Formula & Space group & System & Functional & Remark & Result & lab value \\
\hline
Al3Ga2InAs6 (010) surface & Cm & thickness t = 12.2 Å & HSE06@PBE & - & electron affinity (EA) 3.97 eV & - \\
HfTi3N4 & Pmmm & neutral Hf vacancy, 32-atom cell, from the pure elements & PET-MAD-S 1.6 (machine-learned potential) & - & energy of formation 3.06 eV & - \\
face-centered cubic Cu (001) surface & - & thickness t = 10.9 Å & GGA-PBEsol & - & vacuum work function 4.61 eV & work function = 4.59 eV (fcc, single crystal, (001) face) \\
ordered WGe0.5Si1.5 & Cmmm & neutral v_Si (next to 2 Ge, 3 Si and 5 W), vs. pure elements, 24 atoms/cell & r²SCAN+D3(BJ)+SOC & doubtful: it includes the strain energy of another functional's geometry & energy of formation 2.45 eV & - \\
HfSe2 & - & sheet & HSE & - & electron affinity (EA) 4.78 eV & - \\
NiPdCoFe3 & Amm2 & - & SevenNet-l3i5 (machine-learned potential) & - & formation energy -0.07 eV atom⁻¹ & - \\
ordered Sn0.125Ge0.875 & R3m & Sb_Ge (site 6 of 7), site fraction 1/28 & r²SCAN & - & cell length a 4.132 Å; cell parameter along the c axis 40.46 Å; average nearest-neighbor distance at the 4-coordinate dopant site 2.668 Å; per-atom volume change ΔV/V_0 2.353 % & - \\
ordered Sn0.5Ge0.25Si0.25 (11-20) surface & R3m & H-terminated 4.3 Å slab & HSE & - & ionization potential (IP) 5.35 eV & - \\